First-principles data

Calculations on an O atom (bonded to 4 In; 3.57 Å from the defect) at interstitial H (charge +1; as a hydroxyl; nearest metals In at 2.6 Å, In at 2.6 Å, In at 2.8 Å, In at 2.9 Å and In at 3.1 Å) in amorphous phase of In-Ga-Zn-O with 3:1:1 cation stoichiometry with HSE06 on r2SCAN geometries (remark: such values missed their lab check; a learned potential made the glass) yield a nuclear quadrupole coupling constant C_Q of ¹⁷O of 2.57 MHz.

Calculations on an O atom (bonded to 3 In; to 4 In without the defect; 2.56 Å from the defect) at an O vacancy holding one H (charge -1; as H on metal; the missing O was bonded to 3 In and 1 Ga; nearest metals In at 2.2 Å, In at 2.2 Å, Ga at 2.6 Å, In at 2.9 Å and In at 3.0 Å) in amorphous phase of In-Ga-Zn-O with 4:1:1 cation stoichiometry with r2SCAN meta-GGA (remark: such values missed their lab check; a learned potential made the glass; metals trap two of the electrons, and in HSE06 such forms are almost never as stable as charge +1; includes a lasting rearrangement of the glass) yield a nuclear quadrupole coupling constant C_Q of ¹⁷O of 3.51 MHz and a quadrupole asymmetry parameter η of 0.77.

With HSE06 on r2SCAN geometries, we obtain for an O atom (neighbours In at 2.12 Å (which has 4 O), In at 2.13 Å (5 O), In at 2.16 Å (5 O), Zn at 2.29 Å (4 O); 2.56 Å from the defect) at interstitial H (charge -1; as H on metal; nearest metals Zn at 1.6 Å, In at 2.0 Å, Zn at 3.2 Å, Zn at 3.3 Å and In at 3.7 Å) in amorphous InGaZnO4 of low density (5.53 g/cm³) (remark: such values missed their lab check; a learned potential made the glass; usually not the lowest form at this charge) a nuclear quadrupole coupling constant C_Q of ¹⁷O of 4.27 MHz and a quadrupole asymmetry parameter η of 0.57.

With HSE06 on r2SCAN geometries, we obtain for an O atom (bonded to 1 In and 2 Ga; 3.95 Å from the defect) at interstitial H (charge -1; as a hydroxyl; nearest metals Zn at 2.5 Å, Ga at 2.6 Å, Zn at 2.6 Å, Zn at 2.6 Å and In at 2.7 Å) in amorphous phase of In-Ga-Zn-O with 3:1:2 cation stoichiometry (remark: such values missed their lab check; a learned potential made the glass; it may ionize in a larger cell; metals trap two of the electrons, and in HSE06 such forms are almost never as stable as charge +1; includes a lasting rearrangement of the glass) a nuclear quadrupole coupling constant C_Q of ¹⁷O of 6.42 MHz.

Calculations on an O atom (bonded to 2 Ga and 1 Zn; 2.82 Å from the defect) at an O vacancy (charge 0; the missing O was bonded to 3 Ga; nearest metals Ga at 1.5 Å, Ga at 1.9 Å, Ga at 2.5 Å, Ga at 3.1 Å and Ga at 3.5 Å) in amorphous Ga-Zn oxide (Ga:Zn = 5:1) with HSE06 on r2SCAN geometries (remark: such values missed their lab check; a learned potential made the glass) yield a nuclear quadrupole coupling constant C_Q of ¹⁷O of 5.26 MHz.

Calculations on an O atom (bonded to 3 Zn; to 4 Zn without the defect; 2.88 Å from the defect) at interstitial H (charge +1; as a hydroxyl; nearest metals Zn at 2.3 Å, Zn at 2.4 Å, Ga at 2.5 Å, Zn at 2.5 Å and Zn at 2.6 Å) in amorphous Ga-Zn-O with Ga:Zn = 1:2 with r2SCAN meta-GGA (remark: such values missed their lab check; a learned potential made the glass) yield a nuclear quadrupole coupling constant C_Q of ¹⁷O of 4.00 MHz and a quadrupole asymmetry parameter η of 0.81.

Calculations on an O atom (bonded to 3 In and 1 Zn at 2.04 to 2.13 Å) in amorphous In-Zn-O with In:Zn = 5:1 (defect-free, melt-quenched sample 1) with LAK on r2SCAN geometries (remark: such values missed their lab check; a learned potential made the glass) yield a nuclear quadrupole coupling constant C_Q of ¹⁷O of -2.82 MHz.

Calculations on an O atom (bonded to 1 Ga and 2 Zn; 1.89 Å from the defect) at interstitial H (charge +1; as a hydroxyl; nearest metals Zn at 2.5 Å, In at 2.7 Å, Zn at 2.8 Å, Ga at 3.0 Å and Zn at 3.0 Å) in amorphous phase of In-Ga-Zn-O with 1:3:2 cation stoichiometry with HSE06 on r2SCAN geometries (remark: such values missed their lab check; a learned potential made the glass; the sign means little, as η is near 1) yield a nuclear quadrupole coupling constant C_Q of ¹⁷O of -3.70 MHz.

With HSE06 on r2SCAN geometries, we obtain for an O atom (bonded to 3 In; 1.77 Å from the defect) at interstitial H (charge +1; as a hydroxyl; nearest metals Ga at 2.4 Å, In at 2.6 Å, In at 2.6 Å, In at 2.9 Å and In at 3.2 Å) in amorphous In-Ga-O with In:Ga = 1:1 (remark: such values missed their lab check; a learned potential made the glass) a nuclear quadrupole coupling constant C_Q of ¹⁷O of 4.60 MHz.

With HSE06 on r2SCAN geometries, we obtain for an O atom (bonded to 2 In and 1 Ga; 2.76 Å from the defect) at an O vacancy holding one H (charge +1; as H on metal; the missing O was bonded to 2 In and 2 Ga; nearest metals Ga at 2.0 Å, In at 2.1 Å, Ga at 2.3 Å, In at 2.7 Å and Ga at 3.3 Å) in amorphous In-Ga-O with In:Ga = 3:1 (remark: such values missed their lab check; a learned potential made the glass) a nuclear quadrupole coupling constant C_Q of ¹⁷O of 5.14 MHz.

With LAK on r2SCAN geometries, we obtain for an O atom (bonded to 1 In and 3 Zn; 2.75 Å from the defect) at an O vacancy holding two H (charge 0; as two H on metals; the missing O was bonded to 2 In and 2 Zn; nearest metals Zn at 1.9 Å, In at 2.1 Å, In at 2.2 Å, Zn at 3.0 Å and Zn at 3.3 Å) in amorphous In-Zn-O with In:Zn = 1:2 (remark: such values missed their lab check; a learned potential made the glass) a nuclear quadrupole coupling constant C_Q of ¹⁷O of -2.25 MHz.

With LAK on r2SCAN geometries, we obtain for an O atom (bonded to 4 In; 3.96 Å from the defect) at interstitial H (charge -1; as a hydroxyl; nearest metals Zn at 2.4 Å, Zn at 2.4 Å, Ga at 2.5 Å, Zn at 2.6 Å and Ga at 2.8 Å) in amorphous phase of In-Ga-Zn-O with 4:2:3 cation stoichiometry (remark: such values missed their lab check; a learned potential made the glass; it may ionize in a larger cell; metals trap two of the electrons, and in HSE06 such forms are almost never as stable as charge +1) a nuclear quadrupole coupling constant C_Q of ¹⁷O of 2.59 MHz.